Simulation summary

Formula & System & Theory & Remark & Dissociation energy at 0 K [eV] \\
\hline
GeCl$_3$(NH$_2$)⁻(g) → GeCl$_2$(NH$_2$)⁻(g) + Cl(g) & - & ωB97M-V//ωB97X-D3(BJ) & not checked against measurements & 2.18 \\
gas-phase dissociation PH2(NHMe)⁺ → PH(NHMe) + H⁺ & - & ωB97M-V//ωB97X-D3(BJ) & not checked against measurements & 8.44 \\
reaction SiClI$_3$⁺(g, rearranged) → SiClI$_2$(g) + I⁺(g) & - & ωB97M-V//ωB97X-D3(BJ) & not checked against measurements & 3.90 \\
Br⁺ elimination from VO$_2$Br⁺ in vacuum to yield VO$_2$ & - & ωB97M-V//ωB97X-D3(BJ) & not checked against measurements; unsure, as CCSD(T) disagrees & 4.43 \\
the gas-phase dissociation ZnH(NHtBu)⁺ → Zn(NHtBu) + H⁺ & - & ωB97M-V//ωB97X-D3(BJ) & not checked against measurements & 9.14 \\
reaction Ti(NH$_2$)$_3$⁺(g) → Ti(NH$_2$)$_2$⁺(g) + NH$_2$(g) & - & ωB97M-V//ωB97X-D3(BJ) & not checked against measurements & 3.91 \\
gas-phase dissociation SnCl2(NHMe2)⁻ → SnCl(NHMe2)⁻ (as loosely held pieces) + Cl & - & ωB97M-V//ωB97X-D3(BJ) & not checked against measurements & 4.22 \\
CClBrI$_2$⁻(g) → CClBrI(g) + I⁻(g) & - & ωB97M-V//ωB97X-D3(BJ) & not checked against measurements & 0.47 \\
gas-phase dissociation CoH(chd)⁻ → CoH⁻ + chd & chd: 1,3-cyclohexadiene & ωB97M-V//ωB97X-D3(BJ) & not checked against measurements; a ground state's spin is unsure & 1.60 \\
reaction Ru(CO)(N$_2$)⁺(g) → Ru(N$_2$)⁺(g) + CO(g) & - & ωB97M-V//ωB97X-D3(BJ) & not checked against measurements & 1.63 \\
the gas-phase dissociation BH(NEt2)⁻ → BH⁻ + NEt2 & - & ωB97M-V//ωB97X-D3(BJ) & not checked against measurements; the ion is at best metastable & 4.37 \\
the gas-phase dissociation ZrCl2(NMe2)⁺ → ZrCl(NMe2)⁺ + Cl & - & ωB97M-V//ωB97X-D3(BJ) & not checked against measurements & 4.80 \\
gas-phase dissociation BiPh2⁺ → BiPh + Ph⁺ & - & ωB97M-V//ωB97X-D3(BJ) & not checked against measurements & 3.61 \\
gas-phase dissociation GeMe2⁺ → GeMe⁺ + CH3 & - & ωB97M-V//ωB97X-D3(BJ) & not checked against measurements & 1.79 \\
gas-phase dissociation FeCpCl⁻ → FeCl⁻ + Cp & - & ωB97M-V//ωB97X-D3(BJ) & not checked against measurements & 3.42 \\
gas-phase dissociation BBr3(py)⁻ → BBr2(py) + Br⁻ & py: pyridine & ωB97M-V//ωB97X-D3(BJ) & not checked against measurements & 1.23 \\
the gas-phase dissociation SiOCl2⁻ → SiCl2⁻ + O & - & ωB97M-V//ωB97X-D3(BJ) & not checked against measurements & 6.03 \\
gas-phase fragmentation of the rearranged NiH$_2$⁺ cation to NiH⁺ and atomic hydrogen & - & ωB97M-V//ωB97X-D3(BJ) & not checked against measurements & 3.28 \\
breakup of the free Mo(SiH$_3$)F$_5$⁻ ion into separated MoF$_5$ and SiH$_3$⁻ fragments & - & ωB97M-V//ωB97X-D3(BJ) & not checked against measurements & 3.17 \\
the gas-phase dissociation As(SH)⁺ → As⁺ + SH & - & ωB97M-V//ωB97X-D3(BJ) & not checked against measurements; an atom's spin-orbit lowering may be too small & 3.99 \\
gas-phase dissociation PHMe2⁺ → PHMe⁺ + CH3 & - & ωB97M-V//ωB97X-D3(BJ) & not checked against measurements & 3.37 \\
gas-phase reaction ReO(NH$_2$)⁻ → ReO⁻ + NH$_2$ & - & ωB97M-V//ωB97X-D3(BJ) & not checked against measurements; a ground state's spin is unsure & 4.00 \\
the gas-phase dissociation nPrSH⁺ → CH3CH2CHSH + H⁺ & parent molecule: 1-propanethiol & ωB97M-V//ωB97X-D3(BJ) & not checked against measurements & 8.34 \\
the gas-phase dissociation MoO2Et⁺ → Mo(O)Et + O⁺ & - & ωB97M-V//ωB97X-D3(BJ) & not checked against measurements & 12.17 \\
H⁺ elimination from BiH$_2$⁺ in vacuum to yield BiH & - & ωB97M-V//ωB97X-D3(BJ) & not checked against measurements & 7.45 \\
gas-phase dissociation Ti(NH2)2(NMe2)2⁻ → Ti(NH2)(NMe2)2 + NH2⁻ & - & ωB97M-V//ωB97X-D3(BJ) & not checked against measurements & 3.42 \\
gas-phase dissociation B(CH2tBu)Cl2⁺ → BCl2⁺ + CH2tBu & - & ωB97M-V//ωB97X-D3(BJ) & not checked against measurements & 1.82 \\
the gas-phase dissociation Si2H3⁺ → SiH2⁺ + SiH & parent molecule: disilenyl radical & ωB97M-V//ωB97X-D3(BJ) & not checked against measurements & 4.06 \\
gas-phase dissociation SiI(OMe)2⁺ → SiI(OMe)⁺ + OCH3 & - & ωB97M-V//ωB97X-D3(BJ) & not checked against measurements & 5.03 \\
gas-phase dissociation AsCl2(NEtMe)⁻ → AsCl(NEtMe) + Cl⁻ & - & ωB97M-V//ωB97X-D3(BJ) & not checked against measurements & 1.08 \\
the gas-phase dissociation SiH2F2⁻ → SiHF2 + H⁻ & - & ωB97M-V//ωB97X-D3(BJ) & not checked against measurements; the ion is at best metastable & 2.50 \\
the gas-phase dissociation InMe2(vinyl)⁺ → InMe2⁺ + C2H3 & - & ωB97M-V//ωB97X-D3(BJ) & not checked against measurements & 0.76 \\